According to r2SCAN+rVV10, the reaction Mo(NMe2)4 → Mo(NMe2)3* + NMe2* (Mo(NMe2)4 = tetrakis(dimethylamido)molybdenum) on amorphous HfO2 with 6.7 OH per nm² (1.19 nm² cell) (remark: this method missed its lab check on barriers; a lower path may exist; a spin crossing wasn't calculated; a structure isn't fully relaxed; crowded by its periodic images; one patch of a glass that a learned potential made; other bonds change too; the path was followed in a higher electronic state) has an activation barrier relative to the adsorbed state of 1.42 eV and an apparent activation energy relative to the separated reactants of -0.09 eV.